First-principles data

LDA gives orthorhombic CdHg3ZnSe5 (100) (No. 44) (8.5 Å thick film) an ionisation energy of 5.48 eV. AM05 predicts that monoclinic CdHg2Zn2Te5 (100) (No. 5) (20.0 Å thick film) has an ionisation energy of 5.14 eV.